Crystal, Space group, System, Theory, Remark, Result
O3 Pb1 Rb2, Cmc21, -, DFT (r2SCAN), -, vibrational Helmholtz energy A_vib at 50 K 38 meV/atom; vibrational Helmholtz energy A_vib at 100 K 33 meV/atom; vibrational Helmholtz energy A_vib at 200 K 12 meV/atom; vibrational Helmholtz energy A_vib at 298 K -18 meV/atom; vibrational Helmholtz energy A_vib at 600 K -153 meV/atom; vibrational Helmholtz energy A_vib at 1000 K -391 meV/atom
Ca2 Co1 F8 Sr1, P2/m, -, r²SCAN+U and HSE06, -, maximum polar LO phonon wavenumber 464 cm-1
Bi1 S4 Ta1, C2/m, -, r²SCAN+rVV10, "has imaginary modes; may be too low, without LO-TO splitting", max. phonon frequency 353 cm-1
F1 O1 Sc1, P21/c, evaluated at temperature T = 600 K, DFT (r2SCAN), -, phonon frequency below which 50% of the heat is carried 108 cm-1; phonon frequency below which 90% of the heat is carried 394 cm-1